First-principles data

DFT-r2SCAN run on rhombohedral Zr₂GeSb (space group #166) finished: modulus of rigidity (G) = 56.7 GPa, elastic modulus = 144 GPa, Poisson's ratio ν = 0.27, mass density = 6.90 g cm⁻³, B = 106 GPa, A^U = 1.6
r²SCAN+rVV10 run on monoclinic C₁₄H₁₂CdN₄OS₂ (space group #15) finished: modulus of rigidity (G) = 7.9 GPa, elastic modulus = 20.9 GPa, Poisson's ratio ν = 0.32, mass density = 1.91 g cm⁻³, B = 17.6 GPa, A^U = 1.0
DFT-r2SCAN run on La2Ni5Cu5 (space group Pmmm) finished: modulus of rigidity (G) = 54.8 GPa, elastic modulus = 144 GPa, Poisson's ratio ν = 0.31, mass density = 8.46 g cm⁻³, B = 129 GPa, A^U = 0.17
r²SCAN+rVV10 run on La6As2P3Te (space group C2/m) finished: modulus of rigidity (G) = 44.1 GPa, elastic modulus = 110 GPa, Poisson's ratio ν = 0.25, mass density = 5.71 g cm⁻³, B = 73.7 GPa, A^U = 0.96
DFT-r2SCAN run on hexagonal Ba₅In₂Al₃Sn (space group #187) finished: modulus of rigidity (G) = 17.2 GPa, elastic modulus = 43.5 GPa, Poisson's ratio ν = 0.26, mass density = 4.97 g cm⁻³, B = 30.5 GPa, A^U = 0.15
DFT-r2SCAN run on orthorhombic TiNb₂Si₆ (space group #21) finished: modulus of rigidity (G) = 145 GPa, elastic modulus = 340 GPa, Poisson's ratio ν = 0.17, mass density = 5.16 g cm⁻³, B = 172 GPa, A^U = 0.09
DFT-r2SCAN run on orthorhombic TaCoB₂ (space group #62) finished: modulus of rigidity (G) = 194 GPa, elastic modulus = 482 GPa, Poisson's ratio ν = 0.24, mass density = 11.6 g cm⁻³, B = 314 GPa, A^U = 0.21
DFT-r2SCAN run on tetragonal ScMnCoB₂ (space group #119) finished: modulus of rigidity (G) = 102 GPa, elastic modulus = 258 GPa, Poisson's ratio ν = 0.27, mass density = 5.68 g cm⁻³, B = 182 GPa, A^U = 3.1
r²SCAN+rVV10 run on triclinic yttrium thiophosphate (YPS₄) (space group #2) finished: modulus of rigidity (G) = 12.3 GPa, elastic modulus = 31.2 GPa, Poisson's ratio ν = 0.27, mass density = 2.91 g cm⁻³, B = 19.5 GPa, A^U = 2.8
r²SCAN+U run on K2UF6 (space group P-62m) finished: modulus of rigidity (G) = 23.7 GPa, elastic modulus = 61.7 GPa, Poisson's ratio ν = 0.30, mass density = 5.18 g cm⁻³, B = 51.6 GPa, A^U = 0.76 [measured: density 5.123 g/cm³ (β1, single crystal, calculated from X-ray cell, X-ray diffraction)]
DFT-r2SCAN run on orthorhombic ordered TiGa₀.₇₅Al₀.₂₅ (space group #47) finished: modulus of rigidity (G) = 80.8 GPa, elastic modulus = 200 GPa, Poisson's ratio ν = 0.24, mass density = 5.70 g cm⁻³, B = 127 GPa, A^U = 0.60
DFT-r2SCAN run on orthorhombic ScMoB₄ (space group #71) finished: modulus of rigidity (G) = 227 GPa, elastic modulus = 526 GPa, Poisson's ratio ν = 0.16, mass density = 5.59 g cm⁻³, B = 254 GPa, A^U = 0.21
DFT-r2SCAN run on tetragonal ScNbAs (space group #129) finished: modulus of rigidity (G) = 51.5 GPa, elastic modulus = 137 GPa, Poisson's ratio ν = 0.33, mass density = 6.38 g cm⁻³, B = 132 GPa, A^U = 9.7
DFT-r2SCAN run on monoclinic PdAg₄Au (space group #12) finished: modulus of rigidity (G) = 34.8 GPa, elastic modulus = 95.4 GPa, Poisson's ratio ν = 0.37, mass density = 12.1 g cm⁻³, B = 123 GPa, A^U = 1.2
DFT-r2SCAN run on orthorhombic YCo₅P₃ (space group #62) finished: modulus of rigidity (G) = 117 GPa, elastic modulus = 294 GPa, Poisson's ratio ν = 0.25, mass density = 7.29 g cm⁻³, B = 197 GPa, A^U = 0.05
DFT-r2SCAN run on trigonal Sc₃Cu₈In (space group #156) finished: modulus of rigidity (G) = 48.7 GPa, elastic modulus = 129 GPa, Poisson's ratio ν = 0.32, mass density = 7.17 g cm⁻³, B = 120 GPa, A^U = 0.07